DFT results

- beta-Si3N4 (#176), Si-site Pd, N↑ − N↓ equivalent to 2 μB at q = -2 and 1 μB at q = -3: HISS (remark: from an extrapolated curve; such barriers missed their lab check, and real ones can be far lower) classical capture barrier from the configuration-coordinate curves (electron capture at charge -2) 0.98 eV
- diamond cubic Si (#227), substitutional Pt atom paired with a substitutional Sn atom, N↑ − N↓ equivalent to 0 μB at q = 0 and 1 μB at q = -1: HSE06 (remark: the spin is unsure; from an extrapolated curve; such barriers missed their lab check, and real ones can be far lower) classical capture barrier from the configuration-coordinate curves (electron capture at charge 0) 0.00 eV
- monoclinic HfO2, interstitial C, overall spin moment 1 μB when the defect charge is -1, 0 μB when it is -2, metastable arrangement when it is -1: HISS (remark: one charge is never the lowest (negative U); such barriers missed their lab check, and real ones can be far lower) classical capture barrier from the configuration-coordinate curves (electron capture at charge -1) 0.37 eV, Marcus capture barrier (electron capture at charge -1) 0.34 eV
- monoclinic ZrO2 (P21/c), Si on Zr's site, net spin 1 μB at charge +1 and 0 μB at charge 0, in a metastable form at charge 0: r2SCAN (remark: it has rearranged away from the named sites; such barriers missed their lab check, and real ones can be far lower) classical capture barrier from the configuration-coordinate curves (electron capture at charge +1) 0.90 eV